Calculated properties

low-density amorphous InGaZnO4 (4.75 g/cm³), O atom (bonded to 1 In, 1 Ga and 2 Zn; 3.11 Å from the defect) at an O vacancy (charge 0; the missing O was bonded to 3 In; nearest metals In at 1.7 Å, In at 1.9 Å, In at 2.0 Å, Zn at 3.1 Å and Zn at 3.4 Å)
functional: LAK on r²SCAN geometries
remark: such values missed their lab check; a learned potential made the glass
quadrupole coupling C_Q of ¹⁷O: 3.36 MHz

In-Ga-Zn oxide (amorphous, 3:2:1 metal atomic ratio), O atom (bonded to 1 In, 1 Ga and 1 Zn; 3.24 Å from the defect) at an O vacancy (charge 0; the missing O was bonded to 3 In and 1 Ga; nearest metals Ga at 1.4 Å, In at 1.8 Å, In at 2.3 Å, In at 2.9 Å and Ga at 3.7 Å)
functional: LAK on r²SCAN geometries
remark: such values missed their lab check; a learned potential made the glass; the structure isn't a minimum in HSE06
quadrupole coupling C_Q of ¹⁷O: 4.60 MHz

In-Ga-Zn oxide (amorphous, 1:2:1 metal atomic ratio), O atom (bonded to 2 Ga and 1 Zn at 1.85 to 2.00 Å), defect-free, quenched sample 2
functional: r²SCAN with semicore states
remark: such values missed their lab check; a learned potential made the glass
quadrupole coupling C_Q of ¹⁷O: 6.26 MHz

amorphous In-Ga oxide (In:Ga = 3:1), O atom (of a hydroxyl; neighbours Ga at 1.92 Å (which has 5 O), In at 2.14 Å (6 O), In at 2.25 Å (6 O); H at 1.021 Å; 1.02 Å from the defect) at interstitial H (charge +1; as a hydroxyl; nearest metals Ga at 2.4 Å, In at 2.5 Å, Ga at 2.5 Å, In at 2.5 Å and In at 2.6 Å)
functional: r²SCAN
remark: such values missed their lab check; a learned potential made the glass; the structure isn't a minimum in HSE06
quadrupole coupling C_Q of ¹⁷O: -3.79 MHz
field-gradient asymmetry η: 0.16

a-GaZnO (Ga:Zn = 2:1), O atom (bonded to 2 Ga and 1 Zn; 3.26 Å from the defect) at an O vacancy holding one H (charge -1; as H on metal; the missing O was bonded to 2 Ga and 2 Zn; nearest metals Ga at 1.1 Å, Ga at 1.7 Å, Zn at 2.5 Å, Ga at 3.2 Å and Zn at 3.4 Å)
functional: r²SCAN
remark: such values missed their lab check; a learned potential made the glass; metals trap two of the electrons, and in HSE06 such forms are almost never as stable as charge +1; includes a lasting rearrangement of the glass
quadrupole coupling C_Q of ¹⁷O: 6.11 MHz
field-gradient asymmetry η: 0.45

In-Ga-Zn oxide (amorphous, 5:1:3 metal atomic ratio), O atom (bonded to 3 In and 1 Zn; 3.47 Å from the defect) at an O vacancy holding two H (charge +2; as one H on metal and a hydroxyl; the missing O was bonded to 3 In and 1 Zn; nearest metals In at 2.1 Å, In at 2.1 Å, In at 2.6 Å, Zn at 2.7 Å and In at 3.6 Å)
functional: HSE06 on r²SCAN geometries
remark: such values missed their lab check; a learned potential made the glass; includes a lasting rearrangement of the glass
quadrupole coupling C_Q of ¹⁷O: -2.71 MHz

amorphous In-Ga-Zn oxide (In:Ga:Zn = 1:1:2), O atom (bonded to 1 In and 3 Zn; to 1 In, 1 Ga and 2 Zn without the defect; 2.35 Å from the defect) at an O vacancy (charge +2; the missing O was bonded to 1 In, 1 Ga and 2 Zn; nearest metals Zn at 1.8 Å, In at 2.3 Å, Zn at 2.5 Å, Zn at 3.0 Å and Ga at 3.1 Å)
functional: LAK on r²SCAN geometries
remark: such values missed their lab check; a learned potential made the glass; includes a lasting rearrangement of the glass
quadrupole coupling C_Q of ¹⁷O: -2.82 MHz

In-Ga-Zn oxide (amorphous, 4:1:1 metal atomic ratio), O atom (bonded to 3 In and 1 Zn at 1.96 to 2.22 Å), defect-free, quenched sample 2
functional: LAK on r²SCAN geometries
remark: such values missed their lab check; a learned potential made the glass
quadrupole coupling C_Q of ¹⁷O: 1.66 MHz